{"formula": "OH-terminated α-cristobalite SiO2(101) with 4.9 OH nm⁻² as single silanols", "case": "reaction O-AlH2(NMe3)* + NH3 → O-AlH(NH2)(NMe3)* + H2 (co-reactant's ligand exchange; following O-H* + AlH3(NMe3) → O-AlH2(NMe3)* + H2; the grafted Al is bonded to one O of the surface), in-plane supercell area of 1.63 nm²", "xc": "r2SCAN+rVV10", "length of the new aluminum–nitrogen bond in the reaction product [Å]": 1.81, "length of the new hydrogen–oxygen bond in the reaction product [Å]": 1.00}